Calculated properties

Compound; Space group; System; Method; Remark; Surface energy [J/m^2]
YScN2 (10-10) surface; R-3m, #166; 3.8 Å film; HSE06; doubtful: it includes the strain energy of another functional's geometry; 2.0
WInO4 (001) surface; P2_1/c, #14; 10.6 Å film; PBEsol; -; 0.5
MnAl; I41/amd; (101) surface, 6.6 Å film; PBEsol+SOC; -; 2.5
HgZn2Se2Te (11-20) surface; P3m1, #156; 6.3 Å film; r²SCAN; -; 0.3
ordered Mg0.4Zn0.6S0.8Se0.2 (100) surface; I-4m2, #119; 5.8 Å film; r²SCAN; -; 0.6
Ga2Al3O8 (100) surface; C2/m, #12; 9.0 Å film; HISS; doubtful: it includes the strain energy of another functional's geometry; 1.2
MoNiB2 (010) surface; P2_1/m, #11; 9.1 Å film; rVV10; doubtful: it includes the strain energy of another functional's geometry; 3.2
tellurium (001) surface; Pm-3m, #221; 9.5 Å film; r²SCAN; -; 0.2
HfTi2VO8 (001) surface; Immm, #71; 9.9 Å film; HISS; doubtful: it includes the strain energy of another functional's geometry; 0.9
FrAuI2Cl; I4/mmm; (100) surface, 16.2 Å film; PET-MAD-S 1.6 (machine-learned potential); -; 0.2
LaAgZn2 (001) surface; Pnma, #62; 10.2 Å film; HSE06; doubtful: it includes the strain energy of another functional's geometry; 0.9
ordered GaP0.2Sb0.8 (100) surface; Imm2, #44; 8.5 Å film; r²SCAN; -; 0.6